Crystal & Space group & Case & Method & Remark & Result \\
\hline
tetragonal ordered Ta$_{0.8}$Nb$_{0.2}$(001) slab & I4/m, tetragonal & 11.5-Å-thick slab & r2SCAN+SOC & doubtful: it includes the strain energy of another functional's geometry & surface energy σ 2.70 J m-2 \\
tetragonal ordered CdSe$_{0.5}$Te$_{0.5}$(100) slab & P4/nmm, tetragonal & 8.3-Å-thick slab & HSE06 & - & calculated bandgap 1.72 eV \\
monoclinic MgZrTiO$_5$(100) slab & C2/m, monoclinic & 10.0-Å-thick slab & r²SCAN & - & electron affinity 4.34 eV \\
triclinic ordered LaTe$_{0.25}$Se$_{0.5}$S$_{1.25}$ & P1, triclinic & - & PET-OMAD-S (machine-learned potential) & - & G$_{Hill}$ 15.90 GPa; E$_{VRH}$ 43.20 GPa; maximum zone-centre vibrational frequency of the computational cell 299.1 cm-1; mixing enthalpy with respect to P1 La$_4$Se$_3$S$_5$ and P1 La$_4$Te$_3$S$_5$ 29.17 meV per atom; Hill-averaged Poisson ratio 0.358; longitudinal wave velocity of the polycrystalline aggregate 3.581 km/s \\
tetragonal MgIrGe & P4/nmm, tetragonal & - & LDA & - & density of states within about 0.4 eV of the Fermi energy 0.385 states/eV per atom \\
cubic Cs$_2$SnHgBr$_6$ & Fm$\bar{3}$m, cubic & Sn$_{i}$ (q = 0), 40-atom cell, chemical potentials of the pure elements & PET-OMat-S+D3(BJ) (machine-learned potential) & - & formation energy 1.19 eV \\
TiMoN & P4/nmm & - & PBEsol & - & bulk elastic modulus 263 GPa \\
rhombohedral BaCu$_2$In(11$\bar{2}$0) slab & R$\bar{3}$m, rhombohedral & 6.7-Å-thick slab & PBEsol & - & surface energy σ 0.87 J m-2 \\
tetragonal La$_2$MnAu$_3$Ge$_4$ & P$\bar{4}$m2, tetragonal & - & TM & - & density of states within about 0.4 eV of the Fermi energy 0.418 states/eV per atom; spin polarisation of the electronic states near the Fermi level -13.99 %; largest local spin magnetic moment μ$_{spin}$ 3.740 Bohr magnetons \\
niobium gallium carbide MAX phase & P6$_3$/mmc, hexagonal & Fe$_{Ga}$, 12.5% Fe doping & HSEsol & doubtful & net spin magnetic moment per cell 2.857 Bohr magnetons \\
trigonal Tl$_2$TaCl$_6$ & P$\bar{3}$m1, trigonal & - & PET-OMat-S (machine-learned potential) & - & formation energy -1.37 eV per atom \\
NbAu2 & P6/mmm & (11-20) surface, 11.6 Å film & r²SCAN & - & calculated bandgap 0.00 eV \\
monoclinic ordered Sc$_{0.5}$Ga$_{0.125}$Al$_{0.375}$N & Cm, monoclinic & Ga$_{i}$ (q = 0), 32-atom cell, chemical potentials of the pure elements & PET-OMat-S (machine-learned potential) & - & formation energy 4.97 eV \\
tetragonal CrPt$_2$Al & P4/mmm, tetragonal & - & PBEsol & - & elastic stiffness coefficient c$_{13}$ 171.7 GPa; elastic stiffness coefficient c$_{33}$ 300.1 GPa; elastic stiffness coefficient c$_{44}$ 118.6 GPa; largest local spin magnetic moment μ$_{spin}$ 3.106 Bohr magnetons; Hill-averaged Poisson ratio 0.300 \\
cubic Y$_2$NiZn & Fm$\bar{3}$m, cubic & - & HSE06 & - & formation energy -0.35 eV per atom \\
rhombohedral LaYGeSe(11$\bar{2}$0) slab & R3m, rhombohedral & 4.2-Å-thick slab & HSE12s & - & calculated smallest valence-to-conduction band gap at the same k-point 0.974 eV \\
rhombohedral CoCu$_5$Sn$_6$(11$\bar{2}$0) slab & R$\bar{3}$, rhombohedral & 10.6-Å-thick slab & HSE06 & - & workfunction 4.44 eV \\
tetragonal Mn$_3$Fe$_3$Co$_2$Ni$_2$ & P4mm, tetragonal & Cu$_{Ni}$ (site 1 of 2), 12.5% Cu doping & PBEsol & doubtful & lattice constant a 2.433 Å; lattice parameter c 17.59 Å; doped-site bond distance d$_{avg}$, averaged over the 12 nearest neighbours 2.482 Å; ΔV/V (per-atom volumes) 0.304 % \\
orthorhombic TaW$_5$Mo$_2$ & Pbam, orthorhombic & V$_{Ta}$ (q = 0), 32-site supercell & r²SCAN & - & mean radial displacement of the defect's first coordination shell (positive outward) -0.033 Å; largest displacement of a host atom 0.034 Å \\
Hf5TiSi4 & P4/m & - & r²SCAN & - & atomic volume 17.5 Å^3/atom \\
MgNiSi & I4/mmm & neutral Si vacancy, 30-atom cell & HISS & - & density of states within about 0.4 eV of the Fermi energy 0.286 states/eV per atom \\
Sn2InSbTe5 & P21 & - & r²SCAN & - & electron effective mass m* 0.35 mₑ \\
cubic ZrNH(110) slab & F$\bar{4}$3m, cubic & 3.5-Å-thick slab & HSE06 & - & calculated bandgap 3.37 eV \\
trigonal Sc$_6$PtSn$_2$ & P31m, trigonal & Sb$_{Sn}$, 1 in every 12 substituted & r²SCAN & - & lattice constant a 7.982 Å; lattice parameter c 3.680 Å; doped-site bond distance d$_{avg}$, averaged over the 9 nearest neighbours 3.043 Å; ΔV/V (per-atom volumes) -0.032 % \\
hexagonal Ca$_3$STe$_2$ & P6$_3$/mmc, hexagonal & Te$_{S}$ (q = 0), 36-atom cell, chemical potentials of the pure elements & HSE06 & - & formation energy 0.61 eV \\
tetragonal Au$_3$SnSb$_2$(100) slab & I4/mmm, tetragonal & 8.0-Å-thick slab & HSE06 & doubtful: it includes the strain energy of another functional's geometry & surface energy σ 0.61 J m-2 \\
tetragonal MgPdGa(100) slab & I4mm, tetragonal & 8.1-Å-thick slab & r²SCAN & - & mean nearest-neighbor separation 2.628 Å; height difference between the highest and lowest nuclei in the film 6.512 Å; minimum distance between any two atoms 2.543 Å \\
trigonal MgSc$_2$SnO$_6$(10$\bar{1}$0) slab & P$\bar{3}$m1, trigonal & 11.6-Å-thick slab & HSEsol & - & electron affinity 3.44 eV \\
tetragonal ordered Zr$_2$Ta$_{0.5}$Nb$_{0.5}$Si$_2$ & P4/m, tetragonal & - & r²SCAN & - & polycrystalline shear wave velocity 4.007 km/s; Debye temperature from elastic constants 506.5 K \\
cubic TiVWMn(110) slab & F$\bar{4}$3m, cubic & 8.5-Å-thick slab & HSE06 & - & workfunction 4.66 eV \\
Cd3Hg2S4Se & I-4m2 & (100) surface, 4.2 Å film & HISS & - & calculated smallest valence-to-conduction band gap at the same k-point 2.622 eV \\
CdZnS2 & Pmm2 & neutral Cd vacancy (site 1 of 2), 24-atom cell, from the pure elements & rMS-RPBEl & doubtful: it includes the strain energy of another functional's geometry & formation energy 3.64 eV \\